Computed values

Task: estimate the r2SCAN+rVV10 result for MgBr₆ in P1̄.
Answer: formation energy -0.68 eV per atom

Task: estimate the r²SCAN result for CaLa2PdO6 in P21/c.
Answer: formation energy -2.73 eV per atom

Task: estimate the r2SCAN+U result for Na₃Li₃MnCl₈ in R3̄m.
Answer: formation energy -1.98 eV per atom

Q: What does r2SCAN+rVV10 give for BaPb₄S₅ in Immm?
A: The formation energy is -1.02 eV per atom.

Task: estimate the r²SCAN result for Hf3GeC in Cmcm.
Answer: formation energy -0.87 eV per atom

Q: What does r²SCAN give for Rb3KHg2F9 in P-3m1?
A: The formation energy is -2.27 eV per atom.

Q: What does r²SCAN give for CaPdAu11 in C2/m?
A: The formation energy is -0.21 eV per atom.

Q: What does r²SCAN give for SrCuScSe₃ in Pnma?
A: The formation energy is -1.69 eV per atom.

Task: estimate the r²SCAN result for Y₂Zn₂Te in R3̄m.
Answer: formation energy -0.90 eV per atom

Task: estimate the r²SCAN result for BaTeF₆ in C2/m.
Answer: formation energy -2.87 eV per atom

Q: What does r²SCAN give for MnRhIrGa in F4̄3m?
A: The formation energy is -0.60 eV per atom.

Task: estimate the r2SCAN+U result for Na2Fe(AsO4)(CO3) in P21/m.
Answer: formation energy -1.79 eV per atom

Q: What does r²SCAN give for ScPd₂AuZn₂ in P3̄m1?
A: The formation energy is -0.61 eV per atom.

Q: What does r2SCAN+rVV10 give for K₂DyHoSe₄ in P2/m?
A: The formation energy is -2.06 eV per atom.

Task: estimate the r²SCAN result for SrNiZnGe₂ in I4̄m2.
Answer: formation energy -0.45 eV per atom

Q: What does r²SCAN give for NaLiOsCl₆ in P3̄1c?
A: The formation energy is -1.27 eV per atom.

Task: estimate the r²SCAN result for Ti₂Ni₂Zn₃ in R3̄m.
Answer: formation energy -0.30 eV per atom

Task: estimate the r2SCAN+U result for CuNiCr₂O₈ in C2/m.
Answer: formation energy -1.46 eV per atom

Task: estimate the r2SCAN+rVV10 result for C5H5N3O4 in P21/c.
Answer: formation energy -0.36 eV per atom

Task: estimate the r2SCAN+rVV10 result for Na₃Bi₃PaTe₈ in R3̄m.
Answer: formation energy -0.70 eV per atom

Q: What does r²SCAN give for Sr₃Ag₇Zn₂ in R3̄m?
A: The formation energy is -0.21 eV per atom.

Q: What does r²SCAN give for Ba₂PdAu₄Ga₃ in P4̄m2?
A: The formation energy is -0.59 eV per atom.

Q: What does r²SCAN give for ordered AgSn₀.₅Ge₀.₅S₂ in Ama2?
A: The formation energy is -0.33 eV per atom.

Task: estimate the r2SCAN+rVV10 result for Sr2BiInTe5 in Cmc21.
Answer: formation energy -1.09 eV per atom